Within PBE0-D3(BJ)//ωB97X-D3(BJ), the gas-phase reaction IrF6 + PH3 → Ir(PH2)F5 + HF (remark: the same calculation in ωB97M-V missed its lab check on activation energies; strong spin-orbit coupling is left out) is found to have a ΔH≠ at T = 298 K, quartet spin surface, step 1 of 2, relative to separated reactants of -29.0 kJ/mol. Within PBE0-D3(BJ)//ωB97X-D3(BJ), the oxidative addition RhCl(PF3)(g) + H2S(g) → RhH(SH)Cl(PF3)(g) (remark: the same calculation in ωB97M-V missed its lab check on activation energies; part of the path wasn't followed, so the barrier may be higher) is found to have a ΔH‡(298 K) from separated reactants on the singlet surface of -99.6 kJ/mol. the gas-phase ligand exchange NiH(tmeda)Cl + BH3 → NiH2(tmeda) + BH2Cl (tmeda: tetramethylethylenediamine) was studied in PBE0-D3(BJ)//ωB97X-D3(BJ) (remark: not checked against measurements; a ground state's spin is unsure), where its enthalpy change from the isolated reactants to the transition state of step 1 of 2 on the S = 1 surface at 298 K equals -5.9 kJ/mol. Within PW6B95-D3(BJ)//ωB97X-D3(BJ), the gas-phase ligand exchange Rh(acac)(cod) + SiCl4 → Rh(cod)Cl + SiCl3OC(CH3)(CHC(CH3)(O)) (acac: acetylacetonate, cod: 1,5-cyclooctadiene) (remark: not checked against measurements) is found to have a ΔH_TS (298 K, singlet, step 2 of 2, vs. separated reactants) of 15.3 kJ/mol. the exchange reaction BBr3(g) + Al(CH3)2Cl(g) → BBr2Cl(g) + Al(CH3)2Br(g) was studied in CCSD(T)//ωB97X-D3(BJ) (remark: not checked against measurements; its basis overbinds saddles with such heavy atoms, so the barrier is probably too low), where its ΔH_TS (298 K, singlet, step 1 of 2, vs. separated reactants) equals -19.0 kJ/mol. Within PW6B95-D3(BJ)//ωB97X-D3(BJ), the gas-phase ligand exchange WOF4 + In(CH3)3 → WO(CH3)F3 + In(CH3)2F (remark: not checked against measurements) is found to have a ΔH_TS (298 K, singlet, step 2 of 2, vs. separated reactants) of 4.3 kJ/mol. the oxidative addition RhH(PF3)3(g) + SiH4(g) → RhH2(SiH3)(PF3)3(g) was studied in r²SCAN-D4//ωB97X-D3(BJ) (remark: the same calculation in ωB97M-V missed its lab check on activation energies; a far lower saddle may exist), where its ΔH_TS (298 K, singlet, step 2 of 2, vs. separated reactants) equals -51.0 kJ/mol. Within PW6B95-D3(BJ)//ωB97X-D3(BJ), the gas-phase ligand exchange Cu(dmap)2 + SiH2I2 → Cu(dmap)I + SiH2IOCH(CH2N(CH3)2)(CH3) (dmap: 1-dimethylamino-2-propoxide) (remark: not checked against measurements; part of the path wasn't followed, so the barrier may be higher) is found to have a transition-state enthalpy at 298 K (relative to the separated reactants, doublet path) of -63.6 kJ/mol. the gas-phase protolysis MoCp2Cl2 + HI → MoCpCl2I + CpH was studied in r²SCAN-D4//ωB97X-D3(BJ) (remark: the same calculation in ωB97M-V missed its lab check on activation energies), where its ΔH_TS (298 K, singlet, step 1 of 2, vs. separated reactants) equals 72.3 kJ/mol. the gas-phase ligand exchange Ta(CH3O)5 + SiH2Cl2 → Ta(CH3O)4Cl + SiH2ClOCH3 was studied in ωB97M-V//ωB97X-D3(BJ) (remark: not checked against measurements), where its ΔH_TS (298 K, singlet, step 2 of 2, vs. separated reactants) equals -37.8 kJ/mol. Within PW6B95-D3(BJ)//ωB97X-D3(BJ), the oxidative addition RuCl2(CO)2(g) + CH4(g) → RuH(CH3)Cl2(CO)2(g) (remark: the same calculation in ωB97M-V missed its lab check on activation energies; a lower saddle may exist) is found to have a ΔH_TS (298 K, singlet, step 2 of 2, vs. separated reactants) of 133.2 kJ/mol. Within PW6B95-D3(BJ)//ωB97X-D3(BJ) (ωB97X-V for some structures), the gas-phase oxygen transfer Ru(cymene) + N2O → RuO(cymene) + N2 (cymene: p-cymene) (remark: the same calculation in ωB97M-V missed its lab check on activation energies; a far lower saddle may exist) is found to have an enthalpy change from the isolated reactants to the transition state of step 2 of 2 on the S = 1 surface at 298 K of -76.8 kJ/mol. Within PBE0-D3(BJ)//ωB97X-D3(BJ), the gas-phase reaction RuCp2 + Si(NH2)(OSiH3)3 → Ru(NH2)Cp + Si(OSiH3)3(cyclo[CHCHCHCHCH]) (second reactant: a molecular model of an amino group on oxide; surface modeled: silicon oxynitride) (remark: not checked against measurements; another of the model's groups binds in the highest saddle, which may lie too low) is found to have a ΔH_TS (298 K, singlet, step 1 of 2, vs. separated reactants) of 209.3 kJ/mol. the gas-phase ligand exchange Ru(CH3)Cp(CO)2 + Al(CH3)3 → Ru(CH3)2(CO)2 + Al(CH3)2Cp was studied in PBE0-D3(BJ)//ωB97X-D3(BJ) (remark: not checked against measurements), where its ΔH_TS (298 K, singlet, step 1 of 2, vs. separated reactants) equals 100.4 kJ/mol. the gas-phase silylation Ir(hfac)(CO)2 + Si2H6 → Ir(SiH3)(CO)2 + SiH3OC(CF3)(CHC(CF3)(O)) (hfac: hexafluoroacetylacetonate) was studied in PW6B95-D3(BJ)//ωB97X-D3(BJ) (remark: not checked against measurements), where its ΔH_TS (298 K, singlet, step 2 of 2, vs. separated reactants) equals 53.9 kJ/mol. the gas-phase reaction Hf(CH3)2Cp2 + HOSiH2OSiH2OH → Hf(OSiH2OSiH2OH)(CH3)2Cp + CpH (path: direct proton transfer from the second OH; second reactant: a molecular model of a pair of neighbouring silanols; surface modeled: silica) was studied in ωB97M-V//ωB97X-D3(BJ) (remark: not checked against measurements; part of the path wasn't followed, so the barrier may be higher), where its ΔH_TS (298 K, singlet, step 2 of 2, vs. separated reactants) equals 29.2 kJ/mol. Within ωB97M-V//ωB97X-D3(BJ), the gas-phase ligand exchange RhCl3 + BBr3 → RhBrCl2 + BBr2Cl (remark: not checked against measurements; a ground state's spin is unsure; a lower saddle may exist) is found to have a ΔH_TS (298 K, singlet, step 2 of 2, vs. separated reactants) of -90.2 kJ/mol. Within PW6B95-D3(BJ)//ωB97X-D3(BJ), the exchange reaction Co(CH2CHCH2)(CO)3(g) + SiCl4(g) → CoCl(CO)3(g) + SiCl3CH2CHCH2(g) (remark: not checked against measurements) is found to have a ΔH_TS (298 K, singlet, step 1 of 2, vs. separated reactants) of 155.4 kJ/mol. Within r²SCAN-D4//ωB97X-D3(BJ), the gas-phase oxygen transfer Rh(EtCp) + N2O → RhO(EtCp) + N2 (remark: the same calculation in ωB97M-V missed its lab check on activation energies; spin-contaminated; part of the path wasn't followed, so the barrier may be higher; a far lower saddle may exist) is found to have a ΔH‡(298 K) from separated reactants on the singlet surface of -33.6 kJ/mol. the gas-phase ligand exchange Cu(dmap)2 + AlH(CH3)2 → CuH(dmap) + Al(dmap)(CH3)2 (dmap: 1-dimethylamino-2-propoxide) was studied in PBE0-D3(BJ)//ωB97X-D3(BJ) (remark: not checked against measurements), where its H(TS) − H(separated reactants) at 298 K, doublet path, step 2 of 2 equals -109.0 kJ/mol. Within ωB97M-V//ωB97X-D3(BJ), the gas-phase ligand metathesis Ta(N(CH3)2)5 + SiH2Cl2 → TaH(N(CH3)2)4 + SiHCl2N(CH3)2 (remark: not checked against measurements) is found to have a ΔH_TS (298 K, singlet, step 2 of 2, vs. separated reactants) of 1.0 kJ/mol. the gas-phase ligand exchange Rh(Me-amd)(CO)2 + Al(CH3)3 → Rh(CH3)(CO)2 + Al(Me-amd)(CH3)2 (Me-amd: N,N'-dimethylacetamidinate) was studied in r²SCAN-D4//ωB97X-D3(BJ) (remark: not checked against measurements; one step's saddle wasn't found in DFT), where its ΔH_TS (298 K, singlet, step 1 of 2, vs. separated reactants) equals -53.8 kJ/mol. Within PBE0-D3(BJ)//ωB97X-D3(BJ), the gas-phase silylation ZrF4 + SiHCl3 → Zr(SiCl3)F3 + HF (remark: not checked against measurements; DFT didn't confirm the whole path) is found to have a ΔH_TS (298 K, singlet, step 1 of 2, vs. separated reactants) of 158.9 kJ/mol. the gas-phase ligand exchange Ir(acac)3 + BH3 → IrH(acac)2 + BH2OC(CH3)(CHC(CH3)(O)) (acac: acetylacetonate) was studied in PBE0-D3(BJ)//ωB97X-D3(BJ) (remark: not checked against measurements), where its ΔH_TS (298 K, singlet, step 2 of 2, vs. separated reactants) equals -43.4 kJ/mol.